DFT results

| Compound | Symmetry | Case | Method | DOS within ~0.4 eV of EF [states/eV per atom] |
|---|---|---|---|---|
| SrCuO2 | Cmcm | Mg substituting for Cu, 1 in 8 | HSE06 | 0.163 |